Simulation summary

We ran ωB97M-V//ωB97X-D3(BJ) on the gas-phase dissociation W(CO)2(NO)⁻ → W(CO)2 + NO⁻ (remark: not checked against measurements; unsure, as CCSD(T) disagrees; a ground state's spin is unsure; spin-contaminated) and found that its fragmentation energy at 0 K is 4.68 eV.
We ran ωB97M-V//ωB97X-D3(BJ) on the gas-phase dissociation C2H5Br⁺ → CH3CHBr⁺ + H (parent molecule: bromoethane) (remark: not checked against measurements) and found that its fragmentation energy at 0 K is 1.75 eV.
We ran ωB97M-V//ωB97X-D3(BJ) on the gas-phase dissociation RuCl4⁻ → RuCl3⁻ + Cl (remark: not checked against measurements) and found that its fragmentation energy at 0 K is 2.78 eV.
When Cl⁺ elimination from AlHFCl⁺ in vacuum to yield AlHF is calculated with ωB97M-V//ωB97X-D3(BJ) (remark: not checked against measurements), the fragmentation energy at 0 K is 6.67 eV.
When the fragmentation of gas-phase H₃PO₃⁺ to OH⁺ and neutral HOPHO (parent molecule: phosphonic acid) is calculated with ωB97M-V//ωB97X-D3(BJ) (remark: not checked against measurements), the fragmentation energy at 0 K is 7.42 eV.
We ran ωB97M-V//ωB97X-D3(BJ) on the gas-phase dissociation Ru(chd)(CO)3⁺ → Ru(chd)(CO)2 + CO⁺ (chd: 1,3-cyclohexadiene) (remark: not checked against measurements) and found that its fragmentation energy at 0 K is 8.47 eV.
When the gas-phase dissociation H3PO3⁺ → HOPHO2 + H⁺ (parent molecule: phosphonic acid) is calculated with ωB97M-V//ωB97X-D3(BJ) (remark: not checked against measurements), the fragmentation energy at 0 K is 7.74 eV.
When Cl atom loss from gas-phase NbF₂Cl⁻ to give NbF₂⁻ is calculated with ωB97M-V//ωB97X-D3(BJ) (remark: not checked against measurements; a ground state's spin is unsure), the fragmentation energy at 0 K is 4.61 eV.